| Crystal | Case | Method | Remark | Activation barrier (from the adsorbed state) [eV] | Transition-state energy (relative to the separated reactants) [eV] |
|---|---|---|---|---|---|
| amorphous SiO2 after drying, with exposed, strained Si and a free OH coverage of 1.4 per nm² | reaction SiCl4 → SiCl3* + Cl*, 1.45 nm² supercell | HSE06-D3(BJ)//r²SCAN+rVV10 | r2SCAN+rVV10 missed its lab check on barriers; one patch of a glass that a learned potential made; the slab has a lower form | 1.03 | 0.32 |